{"compound": "amorphous Al2O3 capped with amorphous ZrO2", "system": "O atom (bonded to 1 Al at 1.86 Å and 2 Zr at 2.09 to 2.14 Å; 2.3 Å from the defect's centre; 0.1 Å into the amorphous ZrO2 from the interface) at an O vacancy (charge +2; 1.8 Å into the amorphous ZrO2 from the interface) in a stack", "method": "PBEsol ΔSCF on HSE06 geometries", "remark": "atoms' shifts narrowly missed their lab check; one small model of the interface; includes a wider rearrangement of the stack", "ΔBE(O 1s) vs. the interior mean of defect-free amorphous ZrO2 [eV]": 0.87, "initial-state term of the O 1s XPS chemical shift, measured from the mean peak position within the amorphous ZrO2 layer of the model without the defect [eV]": 0.56, "final-state relaxation component of the oxygen 1s photoemission shift from the average line inside the amorphous ZrO2 before the defect is introduced [eV]": 0.31}
{"compound": "amorphous In-Ga-Zn-O (In:Ga:Zn = 3:2:1)", "system": "O atom (neighbours In at 2.09 Å (which has 6 O), In at 2.20 Å (6 O), In at 2.23 Å (6 O), In at 2.53 Å (5 O); 2.5 Å from the defect) at an O vacancy holding two H (charge 0; as two H on metals; the missing O was bonded to 2 In and 1 Ga; nearest metals Ga at 2.0 Å, In at 2.0 Å, In at 2.2 Å, Ga at 3.2 Å and Ga at 3.4 Å)", "method": "HSE06 ΔSCF on r²SCAN geometries", "remark": "not checked against measurements; a learned potential made the glass", "O 1s XPS binding energy shift vs. the mean over O atoms in the defect-free film [eV]": -0.73}
{"compound": "orthorhombic Hf0.5Zr0.5O2(100) on amorphous SiO2", "system": "O atom (bonded to 1 O at 1.46 Å, 2 Hf at 2.10 to 2.29 Å and 1 Zr at 2.21 Å; 2.5 Å from the defect's centre; 2.1 Å into the orthorhombic Hf0.5Zr0.5O2 from the interface) at an O vacancy with added 2 F (charge +2; 0.3 Å into the orthorhombic Hf0.5Zr0.5O2 from the interface) in a stack", "method": "HSE06 ΔSCF", "remark": "atoms' shifts narrowly missed their lab check; one small model of the interface; the alloy is an ordered stand-in; the defect has rebonded away from its first site", "O 1s core-level shift relative to the same atom in the defect-free structure [eV]": 3.41}
{"compound": "amorphous In-Ga-Zn-O (In:Ga:Zn = 1:4:1)", "system": "O atom (neighbours Ga at 1.82 Å (which has 4 O), Ga at 1.90 Å (5 O), Ga at 1.96 Å (5 O); 2.24 Å from the defect) at an O vacancy holding one H (charge +1; as H on metal; the missing O was bonded to 1 In and 3 Ga; nearest metals Ga at 1.9 Å, Ga at 2.1 Å, Ga at 2.5 Å, In at 2.5 Å and Ga at 3.2 Å)", "method": "r²SCAN ΔSCF", "remark": "not checked against measurements; a learned potential made the glass; without the cell's charged background, about 0.2 eV higher per unit of positive charge", "O 1s XPS binding energy shift vs. the mean over O atoms in the defect-free film [eV]": 0.17}
{"compound": "HfO2-on-SiO2 dielectric stack on the (110) surface of silicon", "system": "O atom (bonded to 3 Hf at 2.01 to 2.15 Å; 1.7 Å from the defect's centre; 0.8 Å into the amorphous HfO2 from the SiO2/HfO2 interface nearest the channel's upper face) at an O vacancy (charge +2; 0.6 Å into the amorphous SiO2 from the SiO2/HfO2 interface nearest the channel's upper face) in a stack", "method": "PBEsol ΔSCF on HSE06 geometries", "remark": "atoms' shifts narrowly missed their lab check; one small model of the interface; includes a wider rearrangement of the stack; a final state kept from drawing electrons into an empty level; includes this model's interface dipole", "O 1s binding energy shift with respect to the average peak position within the amorphous SiO2 on top of the channel without the defect [eV]": -0.62, "initial-state component of the O 1s BE shift with respect to the mean line in the undefected amorphous SiO2 on the channel's upper face [eV]": 0.43, "final-state part of the O 1s CLS referenced to the defect-free amorphous SiO2 mean line on the channel's upper face [eV]": -1.05}
{"compound": "amorphous InGa3Zn2O8 capped with amorphous HfO2", "system": "O atom (bonded to 2 Ga at 1.84 to 1.93 Å and 1 Hf at 2.14 Å; 3.2 Å from the defect's centre; 0.6 Å into the amorphous InGa3Zn2O8 from the interface) at a Ga vacancy with added H (charge -2; 3.0 Å into the amorphous InGa3Zn2O8 from the interface) in a stack", "method": "HSE06 ΔSCF", "remark": "atoms' shifts narrowly missed their lab check; one small model of the interface; includes a wider rearrangement of the stack; an unsure alignment", "ΔBE(O 1s) vs. the interior mean of defect-free amorphous InGa3Zn2O8 [eV]": -0.40}
{"compound": "amorphous InGaZnO4 capped with amorphous Al2O3", "system": "O atom (bonded to 1 Al at 1.76 Å and 2 In at 2.00 to 2.15 Å; 4.5 Å from the defect's centre; 2.0 Å into the amorphous InGaZnO4 from the interface) at an O vacancy with added 2 Cl (charge +2; 1.2 Å into the amorphous InGaZnO4 from the interface) in a stack", "method": "PBEsol ΔSCF on HSE06 geometries", "remark": "atoms' shifts narrowly missed their lab check; one small model of the interface; includes a wider rearrangement of the stack", "O 1s core-level shift relative to the same atom in the defect-free structure [eV]": 0.75, "O 1s core-level shift in the initial-state approximation, with respect to the same atom in the absence of the defect [eV]": 0.71, "contribution of final-state screening to the oxygen 1s XPS shift compared with the same atom without the defect [eV]": 0.04}
{"compound": "bixbyite Y2O3", "system": "Al–Ge complex (Al_Y–Ge_Y), charge +1, on the Y site with 6 O at 2.28 Å and the Y site with 6 O at 2.25 to 2.33 Å, atom: O with 1 Ge at 1.78 Å and 2 Y at 2.37 to 2.38 Å, 1.8 Å from the defect", "method": "r²SCAN ΔSCF", "remark": "such values missed their lab check", "O 1s core-level shift relative to the perfect crystal [eV]": 0.83, "initial-state O 1s binding-energy shift with respect to the pristine crystal [eV]": 0.81, "final-state contribution to the O 1s core-level shift relative to the perfect crystal [eV]": 0.02}
{"compound": "SiO2(101) (α-cristobalite, OSiMe3: 2.4 nm⁻², OH: 2.4 nm⁻²)", "system": "O atom (in O2S; bonded to S, and to Si of the surface) of reacted SO2 (turned into CH3O2S (with CH3 from the slab, on Si)), adsorbate coverage of 0.61 per nm²", "method": "r²SCAN ΔSCF on r²SCAN+rVV10 geometries", "remark": "not checked against measurements; one of several forms of this termination; other products may be lower", "O 1s binding energy shift relative to O bonded to S in gas-phase SO2 [eV]": -2.84, "ΔBE_initial(O 1s) vs. O bonded to S in SO2(g) [eV]": -1.47, "final-state contribution to the O 1s core-level shift relative to O bonded to S in gas-phase SO2 [eV]": -1.37}
{"compound": "1L WSe2 covered by amorphous HfO2", "system": "O atom (bonded to 3 Hf at 1.99 to 2.17 Å; 0.2 Å from the defect's centre; 6.2 Å into the amorphous HfO2 from the interface) at an O vacancy (charge +2; 6.4 Å into the amorphous HfO2 from the interface) in a stack", "method": "HSE06 ΔSCF on HSE06+D3(BJ) geometries", "remark": "atoms' shifts narrowly missed their lab check; one small model of the interface; includes a wider rearrangement of the stack; an unsure alignment; atoms move off their sites; the defect has rebonded away from its first site", "ΔBE(O 1s) vs. the interior mean of defect-free amorphous HfO2 [eV]": 0.71}
{"compound": "amorphous In-Ga oxide (In:Ga = 1:5)", "system": "O atom (of a hydroxyl; neighbours Ga at 1.86 Å (which has 4 O), In at 2.32 Å (4 O); H at 0.989 Å; 0.99 Å from the defect) at interstitial H (charge -1; as a hydroxyl; nearest metals Ga at 2.4 Å, In at 2.6 Å, Ga at 2.7 Å, Ga at 2.9 Å and Ga at 2.9 Å)", "method": "LAK ΔSCF on r²SCAN geometries", "remark": "a learned potential made the glass; metals trap two of the electrons, and in HSE06 such forms are almost never as stable as charge +1; without the cell's charged background, about 0.2 eV higher per unit of positive charge", "O 1s XPS binding energy shift vs. the mean over O atoms in the defect-free film [eV]": 1.01}
{"compound": "amorphous In-Ga-O with In:Ga = 1:2", "system": "O atom (neighbours Ga at 1.88 Å (which has 4 O), Ga at 1.92 Å (3 O), Ga at 2.01 Å (5 O); 2.69 Å from the defect) at an O vacancy holding one H (charge -1; as H on metal; the missing O was bonded to 2 In and 1 Ga; nearest metals In at 1.9 Å, In at 1.9 Å, Ga at 1.9 Å, In at 3.3 Å and Ga at 3.5 Å)", "method": "LAK ΔSCF on r²SCAN geometries", "remark": "not checked against measurements; a learned potential made the glass; metals trap two of the electrons, and in HSE06 such forms are almost never as stable as charge +1; without the cell's charged background, about 0.2 eV higher per unit of positive charge", "O 1s XPS binding energy shift vs. the mean over O atoms in the defect-free film [eV]": 0.26}
{"compound": "amorphous In-Zn oxide (In:Zn = 1:3)", "system": "O atom (neighbours Zn at 1.89 Å (which has 4 O), Zn at 1.93 Å (4 O), Zn at 2.09 Å (4 O), In at 2.11 Å (5 O)), defect-free, quenched sample 6", "method": "LAK ΔSCF on r²SCAN geometries", "remark": "not checked against measurements; a learned potential made the glass", "O 1s XPS binding energy shift vs. the mean over O atoms in the defect-free film [eV]": -0.03}
{"compound": "monoclinic HfO2", "system": "Sc–Sc complex (Sc_Hf–Sc_Hf), charge 0, atom: O with 1 O at 1.49 Å, 1 Sc at 2.10 Å and 1 Hf at 2.23 Å, 2.1 Å from the defect", "method": "r²SCAN ΔSCF", "remark": "such values missed their lab check", "O 1s BE shift referenced to the same crystallographic site in the pristine host [eV]": 2.45, "O 1s core-level shift with respect to the site-averaged pristine bulk value [eV]": 2.21, "O 1s BE shift due to initial-state effects, relative to the same lattice site in the pristine bulk [eV]": 2.44, "final-state contribution to the O 1s core-level shift relative to the same site in the perfect crystal [eV]": 0.01}
{"compound": "amorphous In-Zn-O with In:Zn = 1:2", "system": "O atom (neighbours Zn at 1.96 Å (which has 4 O), Zn at 2.09 Å (4 O), Zn at 2.10 Å (4 O), In at 2.21 Å (5 O); 3.03 Å from the defect) at an O vacancy (charge +2; the missing O was bonded to 4 Zn; nearest metals Zn at 2.0 Å, Zn at 2.4 Å, Zn at 2.8 Å, Zn at 2.8 Å and Zn at 3.1 Å)", "method": "r²SCAN ΔSCF", "remark": "not checked against measurements; a learned potential made the glass; includes a lasting rearrangement of the glass; without the cell's charged background, about 0.2 eV higher per unit of positive charge", "O 1s XPS binding energy shift vs. the mean over O atoms in the defect-free film [eV]": 0.32}
{"compound": "amorphous HfO2 on amorphous In2O3", "system": "O atom (bonded to 1 H at 0.96 Å and 2 In at 2.17 to 2.27 Å; bonded to the added H; 2.7 Å into the amorphous In2O3 from the interface) at an In vacancy with added 3 H (charge +6; 3.0 Å into the amorphous In2O3 from the interface) in a stack", "method": "r²SCAN ΔSCF on HSE06 geometries", "remark": "atoms' shifts narrowly missed their lab check; one small model of the interface; includes a wider rearrangement of the stack; an unsure alignment", "ΔBE(O 1s) vs. the interior mean of defect-free amorphous In2O3 [eV]": 1.85}
{"compound": "melt-quenched amorphous InGaZnO4 (quench rate 3 K/ps)", "system": "O atom (neighbours Ga at 1.82 Å (which has 4 O), Ga at 2.07 Å (4 O), In at 2.12 Å (6 O); 3.53 Å from the defect) at an O vacancy holding one H (charge -1; as H on metal; the missing O was bonded to 1 In, 1 Ga and 2 Zn; nearest metals Zn at 1.3 Å, Ga at 1.9 Å, Zn at 1.9 Å, In at 2.6 Å and Ga at 3.2 Å)", "method": "HSE06 ΔSCF on r²SCAN geometries", "remark": "not checked against measurements; a learned potential made the glass; it may ionize in a larger cell; metals trap two of the electrons, and in HSE06 such forms are almost never as stable as charge +1; without the cell's charged background, about 0.2 eV higher per unit of positive charge", "O 1s XPS binding energy shift vs. the mean over O atoms in the defect-free film [eV]": -0.49}
{"compound": "SiO2-covered Si(001)", "system": "O atom (bonded to 2 Si at 1.61 to 1.62 Å with an angle of 136°; 3.6 Å from the defect's centre; 0.3 Å into the Si from the interface) at B on Si's site with added H (charge 0; 3.5 Å into the Si from the interface) in a stack", "method": "r²SCAN ΔSCF on HSE06 geometries", "remark": "atoms' shifts narrowly missed their lab check; one small model of the interface", "O 1s core-level shift relative to the same atom in the defect-free structure [eV]": 0.09}
{"compound": "amorphous Ga-Zn-O with Ga:Zn = 1:1", "system": "O atom (of a hydroxyl; neighbours Ga at 1.87 Å (which has 4 O), Zn at 2.00 Å (4 O); H at 0.966 Å; 0.97 Å from the defect) at interstitial H (charge +1; as a hydroxyl; nearest metals Ga at 2.4 Å, Zn at 2.6 Å, Ga at 3.2 Å, Zn at 3.4 Å and Zn at 3.6 Å)", "method": "HSE06 ΔSCF on r²SCAN geometries", "remark": "a learned potential made the glass; includes a lasting rearrangement of the glass; without the cell's charged background, about 0.2 eV higher per unit of positive charge", "O 1s XPS binding energy shift vs. the mean over O atoms in the defect-free film [eV]": 1.62}
{"compound": "amorphous In-Ga-Zn-O (In:Ga:Zn = 1:1:2)", "system": "O atom (of a hydroxyl; neighbours Zn at 2.01 Å (which has 4 O), Zn at 2.02 Å (4 O), Zn at 2.03 Å (3 O); H at 0.987 Å; 0.99 Å from the defect) at interstitial H (charge -1; as a hydroxyl; nearest metals Zn at 2.4 Å, Zn at 2.4 Å, Zn at 2.5 Å, Zn at 2.8 Å and In at 2.9 Å)", "method": "r²SCAN ΔSCF", "remark": "a learned potential made the glass; it may ionize in a larger cell; metals trap two of the electrons, and in HSE06 such forms are almost never as stable as charge +1; includes a lasting rearrangement of the glass; without the cell's charged background, about 0.2 eV higher per unit of positive charge", "O 1s XPS binding energy shift vs. the mean over O atoms in the defect-free film [eV]": 1.61}
{"compound": "c-BN", "system": "O–Si complex (O_N–Si_B), charge 0, atom: O with 2 B at 1.44 Å and 1 Si at 1.68 Å, part of the defect", "method": "r²SCAN ΔSCF", "remark": "such values missed their lab check", "O 1s binding energy minus that of oxygen substituting for nitrogen in charge state +1 [eV]": -2.27, "O 1s BE shift due to initial-state effects, relative to the O-on-N defect at q = +1 [eV]": -2.87, "final-state contribution to the O 1s core-level shift relative to O on the N site in charge state +1 [eV]": 0.60}
{"compound": "amorphous In-Ga-Zn-O (In:Ga:Zn = 3:1:1)", "system": "O atom (neighbours Ga at 1.79 Å (which has 4 O), In at 2.06 Å (4 O), Zn at 2.08 Å (5 O); 3.28 Å from the defect) at an O vacancy holding one H (charge -1; as H on metal; the missing O was bonded to 3 In and 1 Ga; nearest metals Ga at 1.6 Å, In at 1.8 Å, In at 2.3 Å, In at 2.7 Å and In at 3.4 Å)", "method": "LAK ΔSCF on r²SCAN geometries", "remark": "not checked against measurements; a learned potential made the glass; metals trap two of the electrons, and in HSE06 such forms are almost never as stable as charge +1; without the cell's charged background, about 0.2 eV higher per unit of positive charge", "O 1s XPS binding energy shift vs. the mean over O atoms in the defect-free film [eV]": -0.09}
{"compound": "interface model of monoclinic HfO2(001) on a-SiO2", "system": "O atom (bonded to 2 Si at 1.61 to 1.67 Å with an angle of 131°; 3.4 Å from the defect's centre; 2.7 Å into the amorphous SiO2 from the interface) at an O vacancy with added 2 F (charge 0; 0.1 Å into the amorphous SiO2 from the interface) in a stack", "method": "HSE06 ΔSCF", "remark": "atoms' shifts narrowly missed their lab check; one small model of the interface; atoms move off their sites; includes this model's interface dipole", "O 1s XPS chemical shift from the mean line inside the monoclinic HfO2 layer of the defect-free stack [eV]": 2.05}
{"compound": "Al2O3 on cation-terminated In0.5Ga0.5As(001)", "system": "O atom (bonded to 3 Al at 1.75 to 1.86 Å; 1.6 Å from the defect's centre; 2.2 Å into the amorphous Al2O3 from the interface) at an O vacancy (charge 0; 1.7 Å into the amorphous Al2O3 from the interface) in a stack", "method": "PBEsol ΔSCF on HSE06 geometries", "remark": "atoms' shifts narrowly missed their lab check; one small model of the interface; the alloy is an ordered stand-in; includes a wider rearrangement of the stack; its carriers may lie in a trap of the stack's own", "O 1s core-level shift relative to the same atom in the defect-free structure [eV]": 2.32, "O 1s core-level shift in the initial-state approximation, with respect to the same atom in the absence of the defect [eV]": 1.98, "contribution of final-state screening to the oxygen 1s XPS shift compared with the same atom without the defect [eV]": 0.34}
{"compound": "amorphous InGaZnO4 capped with amorphous SiO2", "system": "O atom (bonded to 1 H at 1.03 Å and 2 Si at 1.72 to 1.74 Å; bonded to the added H; 3.4 Å into the amorphous SiO2 from the interface) at interstitial H (charge +1; 4.1 Å into the amorphous SiO2 from the interface) in a stack", "method": "PBEsol ΔSCF on HSE06 geometries", "remark": "atoms' shifts narrowly missed their lab check; one small model of the interface; includes this model's interface dipole", "ΔBE(O 1s) vs. the interior mean of defect-free amorphous InGaZnO4 [eV]": 4.39, "initial-state term of the O 1s XPS chemical shift, measured from the mean peak position within the amorphous InGaZnO4 layer of the model without the defect [eV]": 2.58, "final-state relaxation component of the oxygen 1s photoemission shift from the average line inside the amorphous InGaZnO4 before the defect is introduced [eV]": 1.81}
{"compound": "amorphous InGa3Zn2O8 capped with amorphous Al2O3", "system": "O atom (bonded to 3 Al at 1.80 to 2.01 Å; 5.1 Å from the defect's centre; 3.2 Å into the amorphous Al2O3 from the interface) at an O vacancy (charge +2; 1.2 Å into the amorphous Al2O3 from the interface) in a stack", "method": "r²SCAN ΔSCF on HSE06 geometries", "remark": "atoms' shifts narrowly missed their lab check; one small model of the interface; includes a wider rearrangement of the stack; atoms move off their sites", "ΔBE(O 1s) vs. the interior mean of defect-free amorphous Al2O3 [eV]": 0.44}
{"compound": "amorphous InGaZnO4 capped with amorphous HfO2", "system": "O atom (bonded to 4 Hf at 2.20 to 2.46 Å; 1.3 Å from the defect's centre; 3.0 Å into the amorphous HfO2 from the interface) at an O vacancy (charge +2; 3.7 Å into the amorphous HfO2 from the interface) in a stack", "method": "HSE06 ΔSCF", "remark": "atoms' shifts narrowly missed their lab check; one small model of the interface; includes a wider rearrangement of the stack", "ΔBE(O 1s) vs. the interior mean of defect-free amorphous HfO2 [eV]": 1.06}
{"compound": "amorphous In-Ga-Zn-O (In:Ga:Zn = 1:3:6)", "system": "O atom (of those within 4 Å) whose 1s level changes most at an O vacancy holding one H (charge +1)", "method": "HSE06 ΔSCF on r²SCAN geometries", "remark": "not checked against measurements; a learned potential made the glass; without the cell's charged background, about 0.2 eV higher per unit of positive charge; some sites include a lasting rearrangement of the glass", "site-averaged O 1s CLS (24 sites, site BE minus mean O BE in the defect-free film) [eV]": 0.24, "lowest O 1s core-level shift among 24 sites, relative to the mean O 1s binding energy of the defect-free film [eV]": -0.58, "XPS binding-energy shift of O 1s from the oxygen average in the defect-free film (highest value among 24 sites) [eV]": 0.99, "chemical shift of the O 1s binding energy with respect to its average in the defect-free film, averaged over the 4 O atoms bound to 2 Ga and 1 Zn [eV]": 0.44, "chemical shift of the O 1s binding energy with respect to its average in the defect-free film, averaged over the 5 O atoms bound to 1 Ga and 2 Zn [eV]": 0.01, "chemical shift of the O 1s binding energy with respect to its average in the defect-free film, averaged over the 8 O atoms bound to 1 Ga and 3 Zn [eV]": 0.35}
{"compound": "hexagonal La2O3", "space_group": "P-3m1", "system": "Ge–Hf complex (Ge_La–Hf_La), charge +2, atom: O with 1 Ge at 1.81 Å, 1 Hf at 2.17 Å and 2 La at 2.56 to 2.57 Å, 1.8 Å from the defect", "method": "r²SCAN ΔSCF", "remark": "such values missed their lab check", "O 1s BE shift referenced to the same crystallographic site in the pristine host [eV]": 1.53, "O 1s core-level shift with respect to the site-averaged pristine bulk value [eV]": 1.66, "O 1s BE shift due to initial-state effects, relative to the same lattice site in the pristine bulk [eV]": 1.12, "final-state contribution to the O 1s core-level shift relative to the same site in the perfect crystal [eV]": 0.41}
{"compound": "amorphous In-Ga-Zn oxide (In:Ga:Zn = 1:2:1)", "system": "O atom (neighbours Ga at 1.86 Å (which has 4 O), Ga at 1.87 Å (5 O), Zn at 2.13 Å (4 O), In at 2.57 Å (7 O); 2.49 Å from the defect) at interstitial H (charge -1; as H on metal; nearest metals Zn at 1.7 Å, Ga at 1.9 Å, Zn at 2.4 Å, Ga at 2.5 Å and In at 3.4 Å)", "method": "HSE06 ΔSCF on r²SCAN geometries", "remark": "not checked against measurements; a learned potential made the glass; usually not the lowest form at this charge; without the cell's charged background, about 0.2 eV higher per unit of positive charge", "O 1s XPS binding energy shift vs. the mean over O atoms in the defect-free film [eV]": -0.47}
{"compound": "hydroxylated monoclinic ZrO2(-111), with 4.5 bridging OH per nm²", "system": "O atom (in OS; bonded to S, and to Zr of the surface) of reacted SOCl2 (split into OS (on O and Zr), HCl (with H from the slab, on Zr) and Cl (on Zr)), coverage 0.75 per nm²", "method": "PBEsol ΔSCF on r²SCAN+rVV10 geometries", "remark": "not checked against measurements; other products may be lower", "O 1s binding energy shift relative to O bonded to S in gas-phase SOCl2 [eV]": -2.55}
{"compound": "cubic In2O3", "system": "C–Ti complex (C_O–Ti_In), charge +1, on the In site with 6 O at 2.13 to 2.23 Å, atom: O with 1 C at 1.53 Å, 1 Ti at 2.03 Å and 2 In at 2.40 to 2.42 Å, 1.5 Å from the defect", "method": "r²SCAN ΔSCF", "remark": "such values missed their lab check", "O 1s core-level shift relative to the perfect crystal [eV]": 1.52, "initial-state O 1s binding-energy shift with respect to the pristine crystal [eV]": 1.60, "final-state contribution to the O 1s core-level shift relative to the perfect crystal [eV]": -0.08}